DFT results

Compound	Space group	Case	Functional	Result
monoclinic HfZrTiVS8	P2/m	in the HfZrTiSnS8 lattice	DFT (LDA)	near-Fermi-level density of states (DOS, window half-width ≈ 0.4 eV) 0.364 states/eV per atom; spin polarization around the Fermi energy 65.28 %; maximum local spin moment 1.041 μ_B
tetragonal Na2AlH5	P4/mmm	+2.4% isotropic strain within the (110) plane	EV93	directionally averaged hole effective mass (harmonic mean) 1.138 m₀; median energy of optical transitions 7.531 eV